DFT results

Q: What does r²SCAN give for In3Ga2Al3P3N5 in Cm (remark: doubtful: it includes the strain energy of another functional's geometry)?
A: The formation energy referenced to the Cm phases of In3Ga2Al3P8 and In3Ga2Al3N8 is 227.0 meV per atom.

Q: What does GGA-PBEsol give for Al3Ga2In3N7P in Cm, #8?
A: The formation energy referenced to the Cm phases of In3Ga2Al3P8 and In3Ga2Al3N8 is 76.43 meV per atom.